Within DFT (r2SCAN), a NaTl-type LiZn(100) slab (#227) is found to have a surface energy γ of 0.91 J/m^2. a ScTeSe4(31-1) slab (#12) was studied in rev-vdW-DF2, where its surface energy γ equals 0.29 J/m^2. The (10-12) surface of Ti2AlO (P63/mmc) was studied in DFT (r2SCAN), where its surface energy γ equals 1.88 J/m^2. Within r2SCAN+U, a MnAs2O6(21-31) slab (#162) is found to have a surface energy γ of 1.16 J/m^2. Within DFT (r2SCAN), the (01-1) surface of Y16Al15RhO48 (P-1) is found to have a surface energy γ of 1.72 J/m^2. Within r2SCAN+rVV10, a stannite Cu2MgSnSe4(001) slab is found to have a surface energy γ of 0.41 J/m^2. Within DFT (r2SCAN), the (11-20) surface of Fe4AlGe (P3m1) is found to have a surface energy γ of 1.47 J/m^2. Within DFT (r2SCAN), the (10-11) surface of NdNi4Ga6 (P-6m2) (no spin) is found to have a surface energy γ of 1.45 J/m^2. The (130) surface of Ni5Ga3 (Cmmm) (no spin) was studied in DFT (r2SCAN), where its surface energy γ equals 1.85 J/m^2. Within DFT (r2SCAN), a VPd3(111) slab (#221) is found to have a surface energy γ of 1.58 J/m^2. Within DFT (r2SCAN), the (001) surface of Ni3Pd4 (C2/m) is found to have a surface energy γ of 1.87 J/m^2. a Pb3ZnNb2O9(010) slab (#8) was studied in DFT (r2SCAN), where its surface energy γ equals 0.82 J/m^2. Within r2SCAN+rVV10, the (11-1) surface of CaGa(HPO4)(PO4)·2H2O (P21) is found to have a surface energy γ of 0.71 J/m^2. Within DFT (r2SCAN), an Y4TeS2(0001) slab (#166) is found to have a surface energy γ of 1.01 J/m^2. a ScHf3N4(100) slab (#65) was studied in DFT (r2SCAN), where its surface energy γ equals 1.63 J/m^2. a Tl3PbBi(001) slab (#12) was studied in r2SCAN+rVV10, where its surface energy γ equals 0.43 J/m^2.